Formula  Case  Theory  Remark  Upper bound on log10(k∞/s⁻¹) at 200 °C  Upper bound on log10(k∞/s⁻¹) at 300 °C  Upper bound on log10(k∞/s⁻¹) at 400 °C
gas-phase reaction Sc(nPr)3 → Sc(nPr)2 + nPr  -  a collision-limit estimate on CCSD(T)//PBE0-D3(BJ)  not checked against measurements  -13.3  -7.4  -3.3
the gas-phase reaction AlCl2(OH) → AlCl2 + OH  -  a collision-limit estimate on r2SCAN-D4//PBE0-D3(BJ)  not checked against measurements  -38.4  -28.7  -21.8
gas-phase reaction BCl2(OtBu) → BCl2 + OtBu  -  a collision-limit estimate on CCSD(T)//PBE0-D3(BJ)  not checked against measurements  -42.9  -31.9  -24.3
the gas-phase reaction Ir(thd)3 → Ir(thd)2 + thd  thd: 2,2,6,6-tetramethyl-3,5-heptanedionato  a collision-limit estimate on r2SCAN-D4//PBE0-D3(BJ)  not checked against measurements  -13.9  -7.4  -2.9
gas-phase reaction AlCl2(NH2) → AlCl2 + NH2  -  a collision-limit estimate on r2SCAN-D4//PBE0-D3(BJ)  not checked against measurements  -28.4  -20.3  -14.6
gas-phase reaction Mo(EtCp)(CO)2(NO) → Mo(EtCp)(CO)(NO) + CO  -  a collision-limit estimate on ωB97M(2)//PBE0-D3(BJ)  not checked against measurements  -5.1  -1.0  1.8
gas-phase reaction YCl3(C2H4) → YCl3 + C2H4  -  a collision-limit estimate on r2SCAN-D4//PBE0-D3(BJ)  not checked against measurements  8.1  9.6  10.6
gas-phase reaction AlCpCl2 → AlCl2 + Cp  -  a collision-limit estimate on PBE0-D3(BJ)  not checked against measurements  -17.0  -10.6  -6.2
gas-phase reaction SiH2(NHMe2) → SiH2 + HNMe2  -  a collision-limit estimate on r2SCAN-D4//PBE0-D3(BJ)  not checked against measurements  1.3  4.2  6.2
gas-phase reaction BH2(NEtMe) → BH2 + NEtMe  -  a collision-limit estimate on ωB97M(2)//PBE0-D3(BJ)  not checked against measurements  -42.2  -31.5  -24.0
gas-phase reaction Ru(acac)2 → Ru(acac) + acac  acac: acetylacetonato  a collision-limit estimate on ωB97M-V//PBE0-D3(BJ)  not checked against measurements; a ground state's spin is unsure  -26.4  -18.1  -12.3
gas-phase reaction ZnMe(Me-amd) → Zn(Me-amd) + Me  Me-amd: N,N'-dimethylacetamidinato  a collision-limit estimate on ωB97M-V//PBE0-D3(BJ)  not checked against measurements  -16.7  -10.7  -6.4
gas-phase reaction InMe2(OSiH3) → InMe2 + OSiH3  -  a collision-limit estimate on PBE0-D3(BJ)  not checked against measurements  -26.0  -18.2  -12.7
gas-phase reaction In(NH2)2(NMe2) → In(NH2)(NMe2) + NH2  -  a collision-limit estimate on r2SCAN-D4//PBE0-D3(BJ)  not checked against measurements  -10.6  -5.6  -2.0
gas-phase reaction VEt4 → VEt3 + Et  -  a collision-limit estimate on ωB97M(2)//PBE0-D3(BJ)  not checked against measurements  -2.6  1.3  4.1
gas-phase reaction NbBr4 → NbBr3 + Br  -  a collision-limit estimate on PBE0-D3(BJ)  not checked against measurements  -20.1  -13.5  -8.9
gas-phase reaction ScF3 → ScF2 + F  -  a collision-limit estimate on ωB97M-V//PBE0-D3(BJ)  not checked against measurements  -55.2  -42.6  -33.7
gas-phase reaction CaMe2 → CaMe + Me  -  a collision-limit estimate on ωB97M(2)//PBE0-D3(BJ)  not checked against measurements  -6.0  -2.1  0.7
the gas-phase reaction PH2(OMe) → PH2 + OMe  -  a collision-limit estimate on PBE0-D3(BJ)  not checked against measurements  -15.8  -9.8  -5.7
gas-phase reaction IrCp(C2H4)2 → Ir(C2H4)2 + Cp  -  a collision-limit estimate on PBE0-D3(BJ)  not checked against measurements  -18.6  -11.8  -7.1
gas-phase reaction AlH3(NHMe2) → AlH3 + HNMe2  -  a collision-limit estimate on ωB97M-V//PBE0-D3(BJ)  not checked against measurements  2.7  5.3  7.0
gas-phase reaction GeCl3(iPr-amd) → GeCl3 + iPr-amd  iPr-amd: N,N'-diisopropylacetamidinato  a collision-limit estimate on ωB97M(2)//PBE0-D3(BJ)  not checked against measurements  -16.1  -9.6  -5.1
gas-phase reaction Ga(OtBu)3 → Ga(OtBu)2 + OtBu  -  a collision-limit estimate on ωB97M(2)//PBE0-D3(BJ)  not checked against measurements  -22.3  -14.7  -9.4
the gas-phase reaction SiCl3(NHiPr) → SiCl3 + NHiPr  -  a collision-limit estimate on ωB97M(2)//PBE0-D3(BJ)  not checked against measurements  -29.6  -20.9  -14.8
gas-phase reaction MoCpH(CO)3 → MoCp(CO)3 + H  -  a collision-limit estimate on ωB97M(2)//PBE0-D3(BJ)  not checked against measurements  -15.2  -9.7  -5.9
gas-phase reaction Sb(OMe)3 → Sb(OMe)2 + OMe  -  a collision-limit estimate on ωB97M(2)//PBE0-D3(BJ)  not checked against measurements  -16.8  -10.6  -6.3
gas-phase reaction SnH3(NH2) → SnH3 + NH2  -  a collision-limit estimate on ωB97M-V//PBE0-D3(BJ)  not checked against measurements  -16.5  -10.6  -6.5
gas-phase reaction ZrPh(NMe2)3 → Zr(NMe2)3 + Ph  -  a collision-limit estimate on ωB97M(2)//PBE0-D3(BJ)  not checked against measurements  -21.1  -14.1  -9.2
gas-phase reaction Be(OiPr)2 → Be(OiPr) + OiPr  -  a collision-limit estimate on ωB97M-V//PBE0-D3(BJ)  not checked against measurements  -38.6  -28.4  -21.3
the gas-phase reaction MoCl3 → MoCl2 + Cl  -  a collision-limit estimate on r2SCAN-D4//PBE0-D3(BJ)  not checked against measurements  -26.5  -18.9  -13.6
the gas-phase reaction Rh(C5Me5)(chd) → Rh(C5Me5) + chd  chd: 1,3-cyclohexadiene  a collision-limit estimate on ωB97M(2)//PBE0-D3(BJ)  not checked against measurements  -22.5  -15.0  -9.7
gas-phase reaction Zr(NMe2)3(NSi2H6) → Zr(NMe2)3 + NSi2H6  NSi2H6: disilylamido  a collision-limit estimate on r2SCAN-D4//PBE0-D3(BJ)  not checked against measurements  -28.7  -20.3  -14.4